We ran DFT (r2SCAN) on HfCrSi2C4 (P3m1) (on the lattice of HfMoSi2C4) and found that its mean NN distance is 1.955 angstrom and its mean bond length between the Cr site and its 4 nearest neighbours is 1.982 angstrom.
When YZr5Al4 (P4/mmm) is calculated with r2SCAN+D3(BJ)-ATM, the volume is 20.5 Å^3/atom.
When VF2Cl2 (P2/c) is calculated with HSE06+D3(BJ), the largest single-site spin moment (m_max) is 0.987 μB.
When YSc2AlN4 (R-3m) (under biaxial strain of +1.6% in the (10-10) plane) is calculated with PET-OMat-S (machine-learned potential) (remark: without LO-TO splitting), the maximum zone-center phonon frequency (no LO-TO splitting) is 635 1/cm.
We ran DFT (r2SCAN) on SrIn2Se4 (I422) (lattice fixed to that of CaIn2Se4) (remark: without LO-TO splitting) and found that its maximum zone-center phonon frequency (no LO-TO splitting) is 251 1/cm.
We ran DFT (LDA) on KNaCdS2 (I-4m2) and found that its single-crystal elastic constant C13 is 16.82 GPa, its single-crystal elastic constant C33 is 55.31 GPa, its single-crystal elastic constant C44 is 1.76 GPa and its Poisson's ratio from the Hill-averaged bulk and shear moduli is 0.373.
We ran BLYP on LaAuO2 (R-3m) (remark: without LO-TO splitting) and found that its maximum zone-center phonon frequency (no LO-TO splitting) is 571 1/cm.
When La4Al3PtGe4 (C2) is calculated with PET-OMAD-S (machine-learned potential), the shear modulus (VRH average) is 34.42 GPa, the E_Hill is 90.05 GPa, the maximum phonon frequency at Γ (simulation cell) is 343.1 1/cm, the ΔE_mix vs. I41md LaAlGe and I41md LaPtGe is -26.22 meV atom⁻¹, the Poisson's ratio from the Hill-averaged bulk and shear moduli is 0.308 and the longitudinal wave velocity of the polycrystalline aggregate is 4.274 km/s.
When HgTe (F-43m) (-4.5% biaxial strain in the (001) plane, other dimensions held) is calculated with MACE-MPA-0 (machine-learned potential), the min. optical phonon freq. at Γ (imag. as negative) is 117.3 1/cm.
We ran DFT (PBEsol) on MgCdO2 (R-3m) (under biaxial strain of -1% in the (0001) plane) and found that its strain-induced change in total energy is 2.062 meV atom⁻¹ and its average of the two in-plane principal stresses (tension taken as positive) is -2.788 GPa.
We ran DD-PBE0 on Ag2TlBiI4Br2 (P1) (lattice fixed to that of Na2TlBiI4Br2) and found that its computed bandgap energy is 3.31 eV.
We ran DFT (PBEsol) on MgCd2ZnTe4 (I-4) and found that its volume is 32.3 Å^3/atom.